Computed values

[rSCAN] TlSe-type thallium indium telluride(101) slab in I4/mcm, tetragonal, 10.8 Å film: CBM depth below vacuum = 4.10 eV
[DFT (LDA)] BaNbP2O8 in P-3m1, Si substituting for P, 25% Si: electronic density of states near the Fermi level (within about 0.4 eV) = 0.279 states/eV per atom